single interstitial Pd atom in a-Pd80Si20, starting positions at the largest voids, after relaxation, mean over sites / DFT (r2SCAN) (remark: a learned potential made the glass) / Bader charge of Pd (at rest) -0.30 e / Bader volume of Pd (at rest) 15.7 Å³ / magnetic moment of Pd (at rest) 0 μB / distance from Pd to its nearest atom (at rest) 2.36 Å
AlN2Ti [I4_1/amd], palladium in an interstitial position, ordered alloy / DFT (r2SCAN) / Bader charge of Pd -0.54 e / magnetic moment of Pd 0 μB / relaxation volume 26.3 Å³ / shortest Pd-N distance 1.95 Å / shortest Pd-Al distance 2.16 Å / shortest Pd-Ti distance 2.39 Å